First-principles data

Q: What does r2SCAN meta-GGA give for Ru at the Σ5 (210)[001] symmetric tilt grain boundary in fcc Cu (one solute atom per 0.86 nm²) (remark: not checked against measurements)?
A: The E(solute at its most stable site on either fracture surface) − E(solute on a substitutional site in bulk Cu) is -0.12 eV.